Calculations on TaThN3 (R-3c, rhombohedral) with DFT (r2SCAN) yield a volume of 13.1 Å³ per atom.
With r2SCAN, for the best-conducting or the mean polarisation, we obtain for CsRu2Sb2 (I4/mmm) (remark: above a zero of ε1 at 1.15 eV that is too damped to count) an energy of the lowest plasmon for the best-conducting or the mean polarisation of 19.09 eV.
Calculations on Ti2TcH2 (I4/mmm) with DFT (r2SCAN) yield an energy of formation of -0.52 eV per atom.
Calculations on K2RhP2 (Cmcm) (no spin) with r2SCAN+rVV10 yield a density of 3.09 g/cm³, a cohesive energy of 3.31 eV/atom and a states at Fermi level of 0.858 per eV per atom.